Conduction electrons in ilmenite-type TlSbO$_3$ [No. 148] was studied in HSE06 + spin-orbit coupling, where its highest power factor over relaxation time (300 K) equals 13 ×10¹⁰ W/(m K² s), its highest power factor over relaxation time (600 K) equals 35 ×10¹⁰ W/(m K² s) and its highest power factor over relaxation time (900 K) equals 59 ×10¹⁰ W/(m K² s).